Calculated properties

## Ga₃InSSe₃ (P3m1, no. 156), Cd at the In position, +2% biaxial strain in the (0001) plane (indexed on the ordered cell), 1 in 4
PET-OMat-S+D3(BJ) (machine-learned potential) results
ΔE_sub: 0.8 eV

## Al₂NiRu (Fm3̄m, no. 225), Pt at the Ni position, 1 out of 8
rev-vdW-DF2 results
remark: doubtful: it includes the strain energy of another functional's geometry
ΔE_sub: -0.8 eV

## ThIr3B2 (P6/mmm), Pd substituting for Ir, 1 in 18
r²SCAN results
ΔE_sub: 0.6 eV

## rock-salt NZr (Fm3̄m, no. 225), F at the N position, 1 out of 16
SevenNet-l3i5 (machine-learned potential) results
ΔE_sub: -0.4 eV

## Ge7Si9 (P3m1), P substituting for Si (site 4 of 9), 1 in 27
PBEsol results
remark: doubtful: it includes the strain energy of another functional's geometry
ΔE_sub: 0.4 eV

## Al₅N₆Sc (R3, no. 146), O at the N position (site 4 of 4), 1 out of 12
vdW-DF2 results
remark: doubtful: it includes the strain energy of another functional's geometry
ΔE_sub: 0.0 eV

## Li₂S (Immm, no. 71), Br at the S position, doped at 1 in 8, biaxially strained by +3.6% in the (110) plane
PET-OMat-S (machine-learned potential) results
ΔE_sub: 1.4 eV

## γ-CuI (F-43m), S substituting for I, 1 in 16
PBE results
ΔE_sub: -0.1 eV